DFT results

- gaseous AsMe2(OiPr)⁺, doublet, cation of: isopropoxydimethylarsine: ωB97X-D3(BJ) shortest central atom–ligand distance d(As–C) 1.911 Å, longest As–C distance from the central atom to a ligand 1.921 Å, distance between As and O 1.713 Å, C-As-C bond angle 112 degrees, minimum bond angle θ(C–As–O) 103 degrees, θ_max(C–As–O) 110 degrees